Relaxed structures from a DFT study of an α-In2Se3-type monolayer of Al2Se3

They can include metastable forms, forms that only their symmetry keeps from distorting, and reference structures, such as a clean host or a free molecule. Many lattices were held, and may come from another functional.

A free-standing sheet (2 Al and 3 Se atoms), relaxed in r2SCAN+rVV10:
5
Lattice="3.247 -1.8746 0 3.247 1.8746 0 0 0 21" pbc="T T F"
Se 2.598 0 7.397
Al 4.762 0 8.51
Se 4.762 0 10.809
Al 2.598 0 12.401
Se 0.433 0 13.603

A free-standing sheet (2 Al and 3 Se atoms), relaxed in r2SCAN+rVV10 with the lattice free:
5
Lattice="3.1727 -1.8318 0 3.1727 1.8318 0 0 0 21" pbc="T T F"
Se 5.076 0 7.516
Al 0.846 0 8.728
Se 2.961 0 10.5
Al 5.076 0 12.272
Se 0.846 0 13.484

A free-standing sheet (2 Al and 3 Se atoms), relaxed in r2SCAN+rVV10 with the lattice free:
5
Lattice="3.2749 -1.8908 0 3.205 1.7696 0 0 0 21" pbc="T T F"
Se 5.22 -0.213 7.493
Al 0.907 -0.211 8.691
Se 2.635 0.168 10.5
Al 5.374 -0.037 12.309
Se 0.983 0.011 13.507

A free-standing sheet (2 Al and 3 Se atoms), relaxed in r2SCAN+rVV10 with the lattice free:
5
Lattice="3.2467 -1.8291 0 3.2467 1.8291 0 0 0 21" pbc="T T F"
Se 5.329 0 7.487
Al 0.993 0 8.669
Se 2.594 0 10.522
Al 5.322 0 12.31
Se 0.913 0 13.512

A free-standing sheet (2 Al and 3 Se atoms), relaxed in r2SCAN+rVV10 with the lattice free:
5
Lattice="3.2473 -1.8748 0 3.2473 1.8748 0 0 0 21" pbc="T T F"
Se 2.598 0 7.397
Al 4.763 0 8.509
Se 4.763 0 10.809
Al 2.598 0 12.401
Se 0.433 0 13.603

A free-standing sheet (2 Al and 3 Se atoms), relaxed in r2SCAN:
5
Lattice="3.2577 -1.8808 0 3.2577 1.8808 0 0 0 21" pbc="T T F"
Se 5.212 0 7.558
Al 0.869 0 8.73
Se 3.041 0 10.5
Al 5.212 0 12.27
Se 0.869 0 13.442

A free-standing sheet (2 Al and 3 Se atoms), relaxed in r2SCAN:
5
Lattice="3.2577 -1.8808 0 3.2577 1.8808 0 0 0 21" pbc="T T F"
Se 0 0 7.356
Al 2.172 0 8.464
Se 2.172 0 10.767
Al 4.343 0 12.356
Se 0 0 13.557

A free-standing sheet (2 Al and 3 Se atoms), relaxed in r2SCAN:
5
Lattice="3.2577 -1.8808 0 3.2577 1.8808 0 0 0 21" pbc="T T F"
Se 2.606 0 7.4
Al 4.778 0 8.508
Se 4.778 0 10.809
Al 2.606 0 12.402
Se 0.434 0 13.599

A free-standing sheet (2 Al and 3 Se atoms), relaxed in r2SCAN with the lattice free:
5
Lattice="3.1814 -1.8368 0 3.1814 1.8368 0 0 0 21" pbc="T T F"
Se 5.09 0 7.517
Al 0.848 0 8.725
Se 2.969 0 10.5
Al 5.09 0 12.275
Se 0.848 0 13.483

A free-standing sheet (2 Al and 3 Se atoms), relaxed in r2SCAN with the lattice free:
5
Lattice="3.2878 -1.8982 0 3.2149 1.772 0 0 0 21" pbc="T T F"
Se 5.24 -0.218 7.494
Al 0.912 -0.216 8.687
Se 2.636 0.171 10.5
Al 5.397 -0.041 12.313
Se 0.987 0.009 13.506

A free-standing sheet (2 Al and 3 Se atoms), relaxed in r2SCAN with the lattice free:
5
Lattice="3.2576 -1.8807 0 3.2576 1.8807 0 0 0 21" pbc="T T F"
Se 0 0 7.356
Al 2.172 0 8.464
Se 2.171 0 10.767
Al 4.343 0 12.356
Se 0 0 13.557

A free-standing sheet (2 Al and 3 Se atoms), relaxed in r2SCAN with the lattice free:
5
Lattice="3.2579 -1.881 0 3.2579 1.881 0 0 0 21" pbc="T T F"
Se 2.606 0 7.4
Al 4.778 0 8.507
Se 4.778 0 10.809
Al 2.606 0 12.402
Se 0.434 0 13.599

A free-standing sheet (2 Al and 3 Se atoms), relaxed in r2SCAN:
5
Lattice="3.2577 -1.8808 0 3.2577 1.8808 0 0 0 21" pbc="T T F"
Se 5.309 -0.018 7.507
Al 0.976 -0.076 8.678
Se 2.654 0.223 10.5
Al 5.331 -0.055 12.322
Se 0.932 -0.075 13.493

A free-standing sheet (2 Al and 3 Se atoms), relaxed in r2SCAN while held at one point of the path of reversal:
5
Lattice="3.2577 -1.8808 0 3.2577 1.8808 0 0 0 21" pbc="T T F"
Se 5.312 -0.026 7.509
Al 0.983 -0.095 8.688
Se 2.704 0.294 10.497
Al 5.293 -0.081 12.335
Se 0.911 -0.092 13.496

A free-standing sheet (2 Al and 3 Se atoms), relaxed in PBEsol:
5
Lattice="3.2381 -1.8695 0 3.2381 1.8695 0 0 0 21" pbc="T T F"
Se 5.291 0 7.516
Al 0.975 0 8.699
Se 2.648 0 10.518
Al 5.286 0 12.281
Se 0.911 0 13.487

A free-standing sheet (2 Al and 3 Se atoms), relaxed in PBEsol:
5
Lattice="3.2381 -1.8695 0 3.2381 1.8695 0 0 0 21" pbc="T T F"
Se 2.59 0 7.38
Al 4.749 0 8.518
Se 4.749 0 10.832
Al 2.59 0 12.4
Se 0.432 0 13.62

A free-standing sheet (2 Al and 3 Se atoms), relaxed in PBEsol with the lattice free:
5
Lattice="3.163 -1.8262 0 3.163 1.8262 0 0 0 21" pbc="T T F"
Se 5.061 0 7.509
Al 0.843 0 8.742
Se 2.952 0 10.5
Al 5.061 0 12.258
Se 0.843 0 13.491

A free-standing sheet (2 Al and 3 Se atoms), relaxed in PBEsol with the lattice free:
5
Lattice="3.244 -1.8729 0 3.1896 1.7788 0 0 0 21" pbc="T T F"
Se 5.186 -0.168 7.492
Al 0.898 -0.167 8.71
Se 2.669 0.148 10.5
Al 5.301 -0.033 12.29
Se 0.957 0 13.508

A free-standing sheet (2 Al and 3 Se atoms), relaxed in PBEsol with the lattice free:
5
Lattice="3.2251 -1.8182 0 3.2251 1.8182 0 0 0 21" pbc="T T F"
Se 5.213 0 7.496
Al 0.901 0 8.712
Se 2.655 0 10.496
Al 5.324 0 12.287
Se 0.958 0 13.509

A free-standing sheet (2 Al and 3 Se atoms), relaxed in PBEsol with the lattice free:
5
Lattice="3.2394 -1.8703 0 3.2394 1.8703 0 0 0 21" pbc="T T F"
Se 2.592 0 7.381
Al 4.751 0 8.518
Se 4.751 0 10.832
Al 2.592 0 12.4
Se 0.432 0 13.619

A free-standing sheet (2 Al and 3 Se atoms), relaxed in LDA:
5
Lattice="3.2152 -1.8563 0 3.2152 1.8563 0 0 0 21" pbc="T T F"
Se 5.248 0 7.536
Al 0.963 0 8.711
Se 2.633 0 10.517
Al 5.252 0 12.27
Se 0.908 0 13.467

A free-standing sheet (2 Al and 3 Se atoms), relaxed in LDA:
5
Lattice="3.2152 -1.8563 0 3.2152 1.8563 0 0 0 21" pbc="T T F"
Se 2.572 0 7.399
Al 4.716 0 8.528
Se 4.716 0 10.829
Al 2.572 0 12.388
Se 0.429 0 13.601

A free-standing sheet (2 Al and 3 Se atoms), relaxed in LDA with the lattice free:
5
Lattice="3.1425 -1.8143 0 3.1425 1.8143 0 0 0 21" pbc="T T F"
Se 5.028 0 7.528
Al 0.838 0 8.753
Se 2.933 0 10.5
Al 5.028 0 12.247
Se 0.838 0 13.472

A free-standing sheet (2 Al and 3 Se atoms), relaxed in LDA with the lattice free:
5
Lattice="3.2227 -1.8606 0 3.1686 1.767 0 0 0 21" pbc="T T F"
Se 5.151 -0.168 7.511
Al 0.891 -0.167 8.721
Se 2.652 0.147 10.5
Al 5.266 -0.032 12.279
Se 0.952 0.001 13.489

A free-standing sheet (2 Al and 3 Se atoms), relaxed in LDA with the lattice free:
5
Lattice="3.2039 -1.8061 0 3.2039 1.8061 0 0 0 21" pbc="T T F"
Se 5.176 0 7.515
Al 0.892 0 8.723
Se 2.639 0 10.496
Al 5.291 0 12.276
Se 0.953 0 13.49

A free-standing sheet (2 Al and 3 Se atoms), relaxed in LDA with the lattice free:
5
Lattice="3.2165 -1.857 0 3.2165 1.857 0 0 0 21" pbc="T T F"
Se 2.573 0 7.4
Al 4.717 0 8.529
Se 4.717 0 10.829
Al 2.573 0 12.388
Se 0.429 0 13.6
